We ran r²SCAN + spin-orbit coupling on SrBi₂S₄ [Pnma] and found that its magnitude of the valence-band spin splitting is 0.00 meV, its spin-splitting coefficient αVB is 0.00 eV Å, its conduction-band spin splitting is 0.00 meV and its coefficient α of the linear-in-k spin splitting in the conduction band is 0.00 eV Å.